{"compound": "C2CdV4", "space_group": "P-3m1, no. 164", "method": "r²SCAN", "shear modulus [GPa]": 91, "elastic modulus (E) [GPa]": 232}
{"compound": "FeB7As8O32", "space_group": "I-4", "method": "r2SCAN+U", "remark": "the magnetic order is undecided", "magnetic moment per atom [μB/atom]": 0.10}
{"compound": "Cu2Nb2O2Rb3Te6Tl", "space_group": "P21, no. 4", "method": "HSEsol", "calculated band gap [eV]": 2.07}
{"compound": "ScNi2Si3", "space_group": "I4/mmm", "method": "r²SCAN", "ρ_calc [g cm⁻³]": 4.39, "energy above the convex hull of competing phases [meV atom⁻¹]": 296, "cohesion energy [eV atom⁻¹]": 4.94, "DOS at the Fermi level [per eV per atom]": 0.61}
{"compound": "AgAsO3", "space_group": "F-43m, no. 216", "method": "r²SCAN", "formation energy [eV atom⁻¹]": -0.92}
{"compound": "Ca5O13V3", "space_group": "P-1, no. 2", "method": "r2SCAN+U", "volume per atom [Å³ per atom]": 13.6}
{"compound": "Mg2AlB5", "space_group": "R-3m", "system": "(0001) surface, slab: large", "method": "RPBE", "Ead of Cl using RPBE [eV]": -1.02, "OH adsorption energy (RPBE) [eV]": -0.81, "E_ads(Cl) − E_ads(OH) (RPBE) [eV]": -0.21}
{"compound": "Na5Mg10In4GaTe20", "space_group": "P21", "system": "(20-1) surface", "method": "r2SCAN+rVV10", "surface formation energy [J/m^2]": 0.38}
{"compound": "GeSi11C12", "space_group": "Pm", "method": "r2SCAN+rVV10", "ρ_calc [g cm⁻³]": 3.49, "energy above the convex hull of competing phases [meV atom⁻¹]": 34, "cohesion energy [eV atom⁻¹]": 6.49}
{"compound": "La2O2Te", "space_group": "P-3m1, no. 164", "method": "r²SCAN", "ρ_calc [g cm⁻³]": 6.41, "cohesion energy [eV atom⁻¹]": 6.35}
{"compound": "AgBa4Mo5O20", "space_group": "P-1, no. 2", "method": "r2SCAN+U", "formation energy [eV atom⁻¹]": -2.38}
{"compound": "B4Mo(01-12)", "space_group": "R-3m, no. 166", "method": "r2SCAN+rVV10", "surface formation energy [J/m^2]": 3.06}
{"compound": "INi2Sm2", "space_group": "P63/mmc, no. 194", "method": "r2SCAN, with faces that a learned potential relaxed and DFT didn't", "nanoparticle formation energy ΔEf at a size of 5 nm, using slab models relaxed only with a machine-learned interatomic potential [eV atom⁻¹]": -0.587}
{"compound": "Sr2AgO3", "space_group": "Immm", "method": "r²SCAN", "B0 [GPa]": 98}
{"compound": "CuHf2N3", "space_group": "R-3m, no. 166", "method": "r²SCAN", "ρ_calc [g cm⁻³]": 9.94, "energy above the convex hull of competing phases [meV atom⁻¹]": 34, "cohesion energy [eV atom⁻¹]": 6.59}
{"compound": "F6GaTa", "space_group": "Ia-3, no. 206", "method": "HSE06", "calculated minimum vertical gap between the valence and conduction bands [eV]": 5.30}
{"compound": "CoLu2O14S2Te2", "space_group": "P-1, no. 2", "method": "r2SCAN+U", "remark": "the magnetic order is undecided", "site magnetic moment (max.) [μ_B]": 2.61, "μ0M [T]": 0.12, "ferromagnetic stabilization energy relative to the lowest competing magnetic order [meV per magnetic atom]": -1}
{"compound": "B2KNbO6", "space_group": "Cmc21, no. 36", "method": "r²SCAN", "magnetic moment per atom [μB/atom]": 0.00}
{"compound": "CsH2Sb", "space_group": "Amm2, no. 38", "method": "HSE06", "calculated band gap [eV]": 1.40}
{"compound": "La2IrAs2", "space_group": "P63/mmc", "method": "r2SCAN+rVV10", "B0 [GPa]": 100}
{"compound": "O13Si4V2", "space_group": "C2, no. 5", "method": "r2SCANh", "formation energy [eV atom⁻¹]": -2.78}
{"compound": "TlTi2OTe2", "space_group": "P4/mmm", "method": "r²SCAN", "B0 [GPa]": 50}
{"compound": "PtAlGeIrTe2", "space_group": "P21/c", "method": "r2SCAN+D4", "volume per atom [Å³ per atom]": 20.4}
{"compound": "KNaAgSeCl", "space_group": "Cmc21", "method": "r2SCAN+rVV10", "magnetic moment per atom [μB/atom]": 0.00}
{"compound": "Heusler Ni2TiGa", "space_group": "Fm-3m", "method": "r²SCAN", "ρ_calc [g cm⁻³]": 7.87, "energy above the convex hull of competing phases [meV atom⁻¹]": -41, "cohesion energy [eV atom⁻¹]": 4.76, "DOS at the Fermi level [per eV per atom]": 0.84}
{"compound": "Ge3Ta4W(101)", "space_group": "I4/mcm, no. 140", "method": "r²SCAN", "surface formation energy [J/m^2]": 1.94}
{"compound": "spinel Sc2Se4Zn", "system": "H interstitial defect", "method": "the study of a defect (r2SCAN+rVV10, against HSE06's band edges)", "defect formation energy at mid-gap under the most favorable growth conditions [eV]": 1.36}
{"compound": "CaO3Zr", "space_group": "R-3, no. 148", "method": "HSE06", "calculated band gap [eV]": 6.53}
{"compound": "Ag4Zn4Sn3O12", "space_group": "P3m1", "method": "HSE06", "volume per atom [Å³ per atom]": 13.8}
{"compound": "CPa2", "space_group": "P-3m1, no. 164", "method": "r²SCAN", "remark": "the magnetic order is undecided", "magnetic moment per atom [μB/atom]": 0.38}
{"compound": "BeGeN4SiZn", "space_group": "Pc, no. 7", "method": "HSE06", "calculated minimum vertical gap between the valence and conduction bands [eV]": 5.02, "ρ_calc [g cm⁻³]": 4.92}
{"compound": "BaGa3Ni5", "space_group": "Pmma, no. 51", "method": "r²SCAN", "B0 [GPa]": 71}